crystal, symmetry, case, method, remark, result, measured
rhombohedral PtTi₃S₈, "R3̄m, No. 166", -, r2SCAN+rVV10, -, layer electron affinity 5.71 eV; layer thickness between outermost nuclei 2.84 Å; layer strain when freed 0.0 %; layer spacing in the crystal 5.93 Å; shortest contact between layers 3.67 Å, -
(101̄1)-oriented rhombohedral BaAg₆F₁₂ surface, "R3̄m, No. 166", "outermost layer half a layer of BaF₂, subsurface F", DFT (r2SCAN), -, work function 5.91 eV, -
hexagonal La₃CuSnSe₇, "P6₃, No. 173", antimony dopant on a tin site (Sb_Sn), r2SCAN+rVV10 with HSE06 band edges, -, zero phonon line (electron capture at charge +1) 1.12 eV; relaxation energy (electron capture at charge +1) 0.34 eV; mean phonon energy (electron capture at charge +1) 22 meV; lower bound on the Huang Rhys factor (electron capture at charge +1) 15.7; classical barrier to nonradiative capture (electron capture at charge +1) 0.44 eV; emission peak if radiative (electron capture at charge +1) 0.78 eV, -
(202̄1)-oriented NiAs-type NiBi surface, -, "outermost layer half a layer of Ni, subsurface Bi", DFT (r2SCAN), -, tensile surface stress averaged over directions 1.1 N/m, -
B-V2O5, C2/c, "(111) surface, ending in O over O and O, from the bulk band edges", hybrid DFT (HSE06), -, electron affinity 5.98 eV, V2O5 (Pmmn): electron affinity 6.46 eV
tetragonal SnMoO₄, "I4₁md, No. 109", "Mo and Sn on each other's sites, charge: 0", DFT (r2SCAN), -, energy to exchange two nearby atoms -0.03 eV, -
(0001)-oriented rhombohedral Y₃Mg₂TiS₈ surface, "R3̄m, No. 166", "outermost layer half a layer of Ti, subsurface Mg, from the bulk band edges", hybrid DFT (HSE06), -, electron affinity 3.24 eV, -
GdScS3, Pnma, "(100) surface, ending in 2 S over Gd, from the bulk band edges", hybrid DFT (HSE06), -, electron affinity 3.61 eV, -
(001)-oriented monoclinic TlGaI₄ surface, "P2₁/c, No. 14", "outermost layer I, subsurface I, from the bulk band edges", r2SCAN+rVV10, -, electron affinity 3.86 eV, -
(101)-oriented tetragonal V₆MoMn surface, "P4/mmm, No. 123", "outermost layer 2 V, subsurface 2 V and MoMn and, on the other side, outermost layer 2 V, subsurface MoMn", DFT (r2SCAN), -, mean surface energy 2.68 J/m²; mean tensile surface stress averaged over directions 1.1 N/m, -
rhombohedral La₂OSeF₂, "R3̄m, No. 166", "lanthanum vacancy defect (Vac_La), site 6c at 0 0 0.13", r2SCAN with HSE06 band edges, -, zero phonon line (electron capture at charge +1) 2.37 eV; relaxation energy (electron capture at charge +1) 1.23 eV; mean phonon energy (electron capture at charge +1) 24 meV; lower bound on the Huang Rhys factor (electron capture at charge +1) 50.2; classical barrier to nonradiative capture (electron capture at charge +1) 0.27 eV; emission peak if radiative (electron capture at charge +1) 1.14 eV, -
Ba2TiS4, P21/m, "La on Ba's site, site 2e at 0.21 0.25 0.04", r2SCAN+rVV10 with HSE06 band edges, further charges may be stable, transition level above valence band (+1/0) 2.51 eV; transition level below conduction band (+1/0) 0.79 eV, -
beta-Ga2O3, C2/m, vacancy of O next to interstitial H, DFT (r2SCAN), the atom fills the vacancy, metastable transition level above valence band (+2/+1) 0.59 eV, -
SrTm2O4, Pnma, "(100) surface, ending in half a plane of Sr over O", DFT (r2SCAN), 4f levels left out, filled surface states above valence top 0.21 eV; empty surface states below conduction bottom 1.57 eV; tensile surface stress averaged over directions 0.2 N/m, -
(201)-oriented monoclinic Ca₅MnO₆ surface, "C2/m, No. 12", "outermost layer half a layer of Mn, subsurface O, from the bulk band edges", hybrid DFT (HSE06), -, ionization potential 4.22 eV, -
corundum (Al₂O₃), -, carbon–chlorine complex (C_Al–Cl_O), DFT (r2SCAN), a lower state of C_Al–Cl_O(+3) may be missing; C_Al–Cl_O can rearrange into a lower defect, binding energy (positive if they attract) (C_Al(+2) + Cl_O(+1) → C_Al–Cl_O(+3)) 0.75 eV, -
orthorhombic Pa(PO₄)F₂, "Pmmn, No. 59", -, r2SCAN+rVV10, -, computed least direct gap with spin-orbit coupling 3.49 eV, -
monoclinic SiO₂, "Cc, No. 9", "nitrogen dopant on an oxygen site (N_O), site 4a at 0.44 0.44 0.02", r2SCAN with HSE06 band edges, -, unpaired electrons (charge +1) 2; unpaired electrons (charge 0) 1; unpaired electrons (charge -1) 0.00, -
orthorhombic MgCuP, "Pnma, No. 62", "zinc dopant on a copper site (Zn_Cu), in the growth that favours it most", r2SCAN with HSE06 band edges, further charges may be stable, formation energy with Fermi level at valence band top (charge +1) 0.44 eV; formation energy with Fermi level at valence band top (charge 0) 0.93 eV, -
(110)-oriented B3 MgSe surface, -, "outermost layer MgSe, subsurface MgSe", r2SCAN+rVV10, -, computed gap at face 3.31 eV, -
Ba2MgReO6, Fm-3m, "(110) surface, ending in 2 O over Ba2MgReO2", DFT (r2SCAN), -, work function 3.48 eV, -
orthorhombic NaRhZrO₄, "Imma, No. 74", zirconium vacancy defect (Vac_Zr), r2SCAN with HSE06 band edges, -, unpaired electrons (charge -1) 3; unpaired electrons (charge -2) 2; unpaired electrons (charge -3) 1; unpaired electrons (charge -4) 0.00, -
ZrCu12, I4/mmm, "neutral Cu vacancy, site 8f at 0.25 0.25 0.25, Cu-rich", DFT (r2SCAN), -, unrelaxed formation energy 1.11 eV; change of net moment 0.0 μB, -
zircon-type ScAsO₄, -, "hydrogen interstitial defect (Hᵢ), in the growth that favours it most", r2SCAN with HSE06 band edges, further charges may be stable, formation energy with Fermi level at valence band top (charge +1) -2.18 eV; formation energy with Fermi level at valence band top (charge 0) 2.18 eV; formation energy with Fermi level at valence band top (charge -1) 6.50 eV, -
(101)-oriented orthorhombic Ba₂SiO₄ surface, "Pnma, No. 62", "outermost layer 2 O, subsurface Ba, from the bulk band edges", hybrid DFT (HSE06), -, ionization potential 5.84 eV, -
monoclinic La₂Si₂O₇, "C2/m, No. 12", oxygen self-interstitial (Oᵢ), DD-RSH-CAM, -, transition level above valence band (-1/-2) 4.67 eV; transition level below conduction band (-1/-2) 3.46 eV, -
orthorhombic Ga₂GeO₅, "Cmcm, No. 63", "gallium vacancy defect (Vac_Ga), in the growth that favours it most", r2SCAN with HSE06 band edges, -, formation energy with Fermi level at valence band top (charge +3) 0.51 eV; formation energy with Fermi level at valence band top (charge +2) 2.19 eV; formation energy with Fermi level at valence band top (charge +1) 3.58 eV; formation energy with Fermi level at valence band top (charge 0) 5.10 eV; formation energy with Fermi level at valence band top (charge -2) 8.65 eV; formation energy with Fermi level at valence band top (charge -3) 11.41 eV, -
GaP, -, sulfur–vacancy complex (S_P–Vac_P), DFT (r2SCAN), S_P–v_P can rearrange into a lower defect; v_P can rearrange into a lower defect, binding energy (positive if they attract) (S_P(+1) + v_P(+1) → S_P–v_P(+2)) -0.13 eV, -
Zr₀.₆₃Hf₀.₃₇Se₂, "P3̄m1, No. 164", random alloy, r2SCAN+rVV10, -, formation energy -1.56 eV/atom, -
CaCu₀.₂₅Au₀.₇₅In₂, "Cmcm, No. 63", random alloy, DFT (r2SCAN), -, formation energy -0.58 eV/atom, -
CuAu-I ordered InGaAs2, P-4m2, Fe on Ga's site, r2SCAN+rVV10 with HSE06 band edges, -, transition level above valence band (0/-1) 0.54 eV; transition level below conduction band (0/-1) 0.16 eV, -
(100)-oriented B2 RhGa surface, -, "outermost layer half a layer of Ga, subsurface Rh", DFT (r2SCAN), -, outer atoms move out from slab middle (Ga) -0.25 Å, -